Simulation summary

## InSbSeSTe, freestanding sheet
PET-MAD-S 1.6 (machine-learned potential) results
remark: doubtful: the cell and its end members may not have kept one structure
alloy formation energy referenced to the corresponding InSbSe2Te and InSbS2Te sheets: 1.859 meV/atom